DFT results

According to PET-OMAD-S (machine-learned potential), orthorhombic CdHg3ZnSe5 in No. 44 has a formation energy of -0.36 eV/atom.